Calculated properties

## Au2BaSiTe3Se (Cm, monoclinic)
GGA-PBEsol results
electron effective mass: 0.08 electron masses

## ordered ZnAl0.5In1.5O4 (R-3m, rhombohedral)
r²SCAN results
electron effective mass: 0.25 electron masses

## SnCdAgCuSe4 (I-4, tetragonal)
TASK results
electron effective mass: 0.07 electron masses

## LuIn2AuO6 (P-1)
r²SCAN results
electron effective mass: 1.00 electron masses

## Sr6Se3TeS2 (C2/m)
r²SCAN results
remark: doubtful
electron effective mass: 0.40 electron masses

## ScLu3C2F4 (Cm, monoclinic)
r2SCAN+D3(BJ) results
remark: doubtful
electron effective mass: 0.56 electron masses

## K2GeH6 (P-3m1, trigonal)
GGA-PBEsol results
electron effective mass: 0.39 electron masses

## HgMg5O6 (P-6m2, hexagonal)
mBJ results
electron effective mass: 0.34 electron masses

## Na3Fr2Cl5 (C2/m, monoclinic)
GGA-PBEsol results
electron effective mass: 0.36 electron masses

## PtNaPS4 (I4/mcm, tetragonal)
HSE12 results
electron effective mass: 0.55 electron masses

## In2YKI3Cl3 (P1, triclinic)
r²SCAN results
remark: doubtful: two programs disagree under PBEsol
electron effective mass: 0.77 electron masses

## ordered MgSe0.4Te0.6 (I-4m2, tetragonal)
r²SCAN results
electron effective mass: 0.22 electron masses